DFT results

Task: estimate the WC result for Na2CaSiSe4 (I-42m).
Answer: hole mass (harmonic mean over directions) 0.848 m_e

Q: What does PBEsol give for rhombohedral Zn3InAlSe6 (R3) ((0001) biaxial strain, ε = +1.5%)?
A: The hole mass (harmonic mean over directions) is 0.382 m_e, the median energy of the optical transitions is 4.903 eV, the energy relative to the unstrained cell is 2.780 meV/atom and the mean in-plane stress, positive in tension is 1.281 GPa.